First-principles data

formula; space group; case; theory; remark; formation energy per atom [eV per atom]; lab value
monoclinic indium(II) telluride; C2/m; -; r2SCAN; doubtful: it includes the strain energy of another functional's geometry; -0.40; InTe (I4/mcm): formation enthalpy -17.2 kcal/mol (298 K)
tetragonal GeSb2Se2Te2; I-4m2; -; LDA; -; -0.06; -
CdZnSe2; R3m; -; PBEsol; -; -0.59; -
orthorhombic PtAgCuAl; Pmmm; -; MACE-MPA-0 (machine-learned potential); -; -0.38; -
InGaAl4N6; P3m1; -; revPBE+D3(BJ); doubtful: it includes the strain energy of another functional's geometry; -1.02; -
BiSbSTe2; -; two-dimensional (2D) nanosheet; LDA; -; -0.16; -
VSnS4; P2/m; -; r²SCAN+D3(BJ)-ATM; doubtful: it includes the strain energy of another functional's geometry; -0.73; -
TaNbN2; Pm; -; rev-vdW-DF2; doubtful: it includes the strain energy of another functional's geometry; -1.41; -